Calculated properties

crystal & space group & system & functional & remark & result \\
\hline
ordered W$_{0.5}$Mo$_{0.5}$Al$_5$ & P312, #149 & neutral vacant Al site (site 4 of 5), 36-atom supercell & GGA-PBEsol & - & D(E) averaged from about 0.4 eV below to about 0.4 eV above E$_F$ 0.280 states/eV per atom \\
YTaC2 & R-3m & Zr substituting for Ta, 1 in 7 & DFT-LDA & - & D(E) averaged from about 0.4 eV below to about 0.4 eV above E$_F$ 0.203 states/eV per atom \\
Mo$_3$S$_5$Se$_3$Ta & Pm, #6 & - & GFN1-xTB (tight binding) & - & D(E) averaged from about 0.4 eV below to about 0.4 eV above E$_F$ 0.286 states/eV per atom; shear modulus (VRH average) 25.82 GPa; Hill Young's modulus E$_H$ 66.73 GPa \\
C15 Zn$_2$Zr & Fd-3m, #227 & Y on the Zr site, on 1 of 8 sublattice sites & r²SCAN & - & D(E) averaged from about 0.4 eV below to about 0.4 eV above E$_F$ 0.903 states/eV per atom \\
S & Pm-3m, #221 & - & optB88-vdW & - & D(E) averaged from about 0.4 eV below to about 0.4 eV above E$_F$ 0.519 states/eV per atom \\
Al$_3$SiTi$_2$ & Pm, #6 & - & r²SCAN & - & D(E) averaged from about 0.4 eV below to about 0.4 eV above E$_F$ 0.556 states/eV per atom; excess enthalpy over a mechanical mixture of Cmcm TiSi$_2$ and Cmcm TiAl$_2$ 22.90 meV/atom \\
Si$_2$Ta$_3$W & C2, #5 & - & GGA-PBEsol & doubtful: the average over energy may be far from the value at the Fermi level itself, and can even change the other way & D(E) averaged from about 0.4 eV below to about 0.4 eV above E$_F$ 0.630 states/eV per atom \\
In$_3$N$_4$Y & Pmmm, #47 & Pb on the In site (site 1 of 2), 16.7% Pb substitution & GGA-PBEsol & doubtful: the average over energy may be far from the value at the Fermi level itself, and can even change the other way & D(E) averaged from about 0.4 eV below to about 0.4 eV above E$_F$ 0.175 states/eV per atom \\